Simulation summary

Calculations on holes in Zr(H2PO4)(PO4)·2H2O (space group P21) with r2SCAN + SOC (remark: The holes are so heavy that they may hop rather than move in bands, which the calculation assumes) yield a Seebeck coefficient at 900 K (doping 1e+18 per cm³) of 828 μV/K, a Seebeck coefficient at 900 K (doping 1e+19 per cm³) of 630 μV/K, a Seebeck coefficient at 900 K (doping 1e+20 per cm³) of 431 μV/K and a Seebeck coefficient at 900 K (doping 1e+21 per cm³) of 232 μV/K.
Calculations on n-type conduction in SrGeSe2 (space group Pmc2_1, No. 26) with r2SCAN + SOC (remark: The undoped crystal's own electrons and holes change the coefficient by 10 μV/K or more up to 10¹⁸ per cm³ at 900 K, and the second set's often at heavier doping and lower temperature too. Those values hang on the gap, and on giving electrons and holes the same relaxation time. r2SCAN usually makes a gap too narrow. HSE06 gives these bands a gap of 1.07 eV) yield a Seebeck coefficient at 900 K (doping 1e+18 per cm³) of -474 μV/K, a Seebeck coefficient at 900 K (doping 1e+19 per cm³) of -328 μV/K and a Seebeck coefficient at 900 K (doping 1e+20 per cm³) of -154 μV/K.
Calculations on n-type conduction in langasite-type Ba3Ga2Ge4O14 with HSE06 + SOC yield a Seebeck coefficient at 900 K (doping 1e+18 per cm³) of -510 μV/K, a Seebeck coefficient at 900 K (doping 1e+19 per cm³) of -314 μV/K and a Seebeck coefficient at 900 K (doping 1e+20 per cm³) of -138 μV/K.
Calculations on n-type conduction in Ba2Mg(BO3)2 (space group R-3m, No. 166) with r2SCAN + SOC yield a Seebeck coefficient at 900 K (doping 1e+18 per cm³) of -734 μV/K, a Seebeck coefficient at 900 K (doping 1e+19 per cm³) of -536 μV/K, a Seebeck coefficient at 900 K (doping 1e+20 per cm³) of -339 μV/K and a Seebeck coefficient at 900 K (doping 1e+21 per cm³) of -160 μV/K.
Calculations on hole transport in Li4SrN2 (space group I4_1/amd, No. 141) with r2SCAN + SOC (remark: The undoped crystal's own electrons and holes change the coefficient by 10 μV/K or more up to 10¹⁸ per cm³ at 900 K, and the second set's often at heavier doping and lower temperature too. Those values hang on the gap, and on giving electrons and holes the same relaxation time. r2SCAN usually makes a gap too narrow. HSE06 gives these bands a gap of 1.83 eV) yield a Seebeck coefficient at 900 K (doping 1e+18 per cm³) of 730 μV/K, a Seebeck coefficient at 900 K (doping 1e+19 per cm³) of 632 μV/K, a Seebeck coefficient at 900 K (doping 1e+20 per cm³) of 435 μV/K and a Seebeck coefficient at 900 K (doping 1e+21 per cm³) of 241 μV/K.
With r2SCAN + SOC, we obtain for hole transport in TiSn4O10 (space group P-1, No. 2) a Seebeck coefficient at 900 K (doping 1e+18 per cm³) of 697 μV/K, a Seebeck coefficient at 900 K (doping 1e+19 per cm³) of 499 μV/K, a Seebeck coefficient at 900 K (doping 1e+20 per cm³) of 304 μV/K and a Seebeck coefficient at 900 K (doping 1e+21 per cm³) of 128 μV/K.
Calculations on holes in Sr2Ca2Bi2O (space group I4/mmm) with HSE06 + SOC yield a Seebeck coefficient at 900 K (doping 1e+18 per cm³) of 469 μV/K, a Seebeck coefficient at 900 K (doping 1e+19 per cm³) of 342 μV/K and a Seebeck coefficient at 900 K (doping 1e+20 per cm³) of 163 μV/K.
With HSE06 + SOC, we obtain for hole transport in Pb2Se5 (space group P1, No. 1) a Seebeck coefficient at 900 K (doping 1e+18 per cm³) of -120 μV/K, a Seebeck coefficient at 900 K (doping 1e+19 per cm³) of 314 μV/K, a Seebeck coefficient at 900 K (doping 1e+20 per cm³) of 278 μV/K and a Seebeck coefficient at 900 K (doping 1e+21 per cm³) of 129 μV/K.